{"formula": "silylated amorphous SiO2 at coverages of 2.1 nm⁻² for OSi(CH3)3 and 2.1 nm⁻² for OH", "case": "band of the O-H stretch of weakly hydrogen-bonded OH bonded to Si (2 modes per cell), 1.5 nm² cell", "xc": "GGA-PBEsol", "remark": "not checked against measurements; one small patch, and a learned potential made the glass", "infrared intensity (per cell, field normal to the surface) [km/mol]": 36}
{"formula": "otherwise H-passivated (110) surface of Si", "case": "band of the Si-H stretch of SiH bonded to Ge and two Si (one mode per cell) at the reacting site after the step SiH2Cl2(g) → SiHCl2* + H* (at two bonded surface atoms (bare Ge and bare Ge)), 1.3 nm² cell", "xc": "r2SCAN+rVV10", "remark": "not checked against measurements; this method's intensities are noisy on Si and Ge, and weak ones by twofold or more; the product may have lower forms", "infrared intensity (per cell, field normal to the surface) [km/mol]": 3.8}
{"formula": "NH2/NH-terminated β-Si3N4(0001) (6.0 NH2 nm⁻², 6.0 NH nm⁻²)", "case": "band of the bend of NH bonded to two Si (the highest in wavenumber of 4 such; one mode per cell) at the reacting site after the step N-H* + Si(nPr)Cl3 → N-Si(nPr)Cl2* + HCl, 1.5 nm² cell", "xc": "r2SCAN+rVV10", "remark": "not checked against measurements; the product may have lower forms", "infrared intensity (per cell, field normal to the surface) [km/mol]": 90}